{"compound": "Cl2/hydroxylated bixbyite In2O3(111), bridging OH density 3.4 nm⁻²", "system": "molecular adsorption, coverage 0.56 nm⁻²", "method": "r2SCAN+rVV10", "remark": "partly dissociated, with a bond stretched by over 18%; a bond of the surface opens", "shortest interfacial Cl-O bond, adsorbate Cl to substrate O [angstrom]": 1.95, "largest Cl-Cl bond length change upon adsorption [angstrom]": 0.373}
{"compound": "ClF3 on GaN(0001) with the top Ga atoms 75% OH- and 25% H2O-covered", "system": "molecular adsorption, coverage 0.95 nm⁻²", "method": "r2SCAN+rVV10", "remark": "the slab has an unscreened polarization field; the surface is metastable, as it has a lower form; at best metastable, as a reacted form is lower in r2SCAN+rVV10", "shortest interfacial Cl-O bond, adsorbate Cl to substrate O [angstrom]": 2.04, "length of the shortest O-H···F H-bond, measured from the surface H atom to the acceptor [angstrom]": 1.49, "largest change in Cl-F bond length on adsorption [angstrom]": 0.264}